Simulation summary

r2SCAN+rVV10 predicts that Bi₃Se₂S₂ [C2/m] (remark: metallic, and in good metals electrons carry most of the heat) has a Debye average elastic wave velocity (vm) of 1.12 km/s, a longitudinal sound velocity along the fastest direction of 3.35 km/s, a min. single-crystal sound speed (all directions) of 0.65 km/s, a polycrystalline specific acoustic impedance ρv_L of 18.1 MRayl and a minimum lattice thermal conductivity at 300 K (Cahill model) of 0.27 W/(m K).
r2SCAN gives PbZn₇In₁₆O₃₂ [P4̄3m] a Debye average elastic wave velocity (vm) of 3.22 km/s, a longitudinal sound velocity along the fastest direction of 5.91 km/s, a min. single-crystal sound speed (all directions) of 2.58 km/s, a polycrystalline specific acoustic impedance ρv_L of 39.6 MRayl and a minimum lattice thermal conductivity at 300 K (Cahill model) of 1.00 W/(m K).
r2SCAN predicts that La3AlO6 [Cmc21] has a Debye average elastic wave velocity (vm) of 3.26 km/s, a longitudinal sound velocity along the fastest direction of 6.37 km/s, a min. single-crystal sound speed (all directions) of 2.46 km/s, a polycrystalline specific acoustic impedance ρv_L of 33.1 MRayl and a minimum lattice thermal conductivity at 300 K (Cahill model) of 0.91 W/(m K).
r2SCAN+rVV10 gives V5Te4 [C2/m] a Debye average elastic wave velocity (vm) of 2.52 km/s, a longitudinal sound velocity along the fastest direction of 4.62 km/s, a min. single-crystal sound speed (all directions) of 1.58 km/s, a polycrystalline specific acoustic impedance ρv_L of 25.4 MRayl and a minimum lattice thermal conductivity at 300 K (Cahill model) of 0.58 W/(m K).
r2SCAN gives NaCuZrSe₃ [Pnma] a Debye average elastic wave velocity (vm) of 1.96 km/s, a longitudinal sound velocity along the fastest direction of 4.74 km/s, a min. single-crystal sound speed (all directions) of 0.97 km/s, a polycrystalline specific acoustic impedance ρv_L of 17.7 MRayl and a minimum lattice thermal conductivity at 300 K (Cahill model) of 0.48 W/(m K).
r2SCAN predicts that LiCuVO₄ [Imma] has a Debye average elastic wave velocity (vm) of 3.78 km/s, a longitudinal sound velocity along the fastest direction of 7.83 km/s, a min. single-crystal sound speed (all directions) of 2.77 km/s, a polycrystalline specific acoustic impedance ρv_L of 27.4 MRayl and a minimum lattice thermal conductivity at 300 K (Cahill model) of 1.29 W/(m K).
r2SCAN predicts that CuSbF6 [Fm-3m] has a Debye average elastic wave velocity (vm) of 2.28 km/s, a longitudinal sound velocity along the fastest direction of 5.23 km/s, a min. single-crystal sound speed (all directions) of 1.64 km/s, a polycrystalline specific acoustic impedance ρv_L of 17.8 MRayl and a minimum lattice thermal conductivity at 300 K (Cahill model) of 0.70 W/(m K).